With r2SCAN+rVV10, we obtain for HfSn₂O₄ (hafnium tin oxide) (P4₂/mbc) a density of 6.73 g/cc, a signed distance to the hull of all other phases (positive above) of 98 meV/atom and a cohesive energy (E_coh) of 5.97 eV/atom.
Calculations on Ruddlesden–Popper O₇Sr₃Ti₂ with r2SCAN yield a Wulff-averaged surface energy of 0.97 J m-2, a Wulff area ratio A_{hkl}/A_total for the dominant form of 40 %, a flatness of the crystal's equilibrium form of 1.33, an elongation of the Wulff shape of 1, an ECS sphericity of 0.88 and a ΔE_f (5 nm particle) of -3.288 eV/atom.
Calculations on Li₂O₆PbTe (C2) with r2SCAN+rVV10 yield a volume of 12.0 Å^3/atom.
With r2SCAN, we obtain for the (10-14) Ac₂PS surface (R-3m) an electron work function of 2.11 eV.
Calculations on Cs2NaLaH6 (Fm-3m) with HSE06 yield a volume of 21.9 Å^3/atom.
Calculations on In₃BiTe (indium bismuth telluride) (P2₁/m) with r2SCAN+rVV10 yield a volume of 31.9 Å^3/atom.
With r2SCAN, we obtain for Hf₁₂O₂₃ (hafnium oxide) (P1) a net magnetic moment μ of 0.00 Bohr magnetons per atom.
Calculations on δ-Ni2Al3 (P-3m1) with r2SCAN yield a density of 4.88 g/cc, a signed distance to the hull of all other phases (positive above) of -25 meV/atom, a cohesive energy (E_coh) of 4.65 eV/atom and an electronic DOS g(E_F) of 0.23 per eV per atom. In experiments on it, the density is 4.9 g/cm³.